rev-vdW-DF2 gives SiFN(CH3)2* → SiN(CH3)2* + F* on Si-terminated ZrSi2(021) (c < a < b) (remark: the barrier may be too low, as DFT didn't follow the whole path) a r(Si···F) of the scissile bond in the transition structure of 2.21 Å, an imaginary frequency of the transition state (magnitude, rigid slab) of 125 1/cm, a total net Bader charge of the adsorbed species in the TS geometry of -0.50 e and a ΔE_ZPE‡ for the forward reaction of -0.03 eV.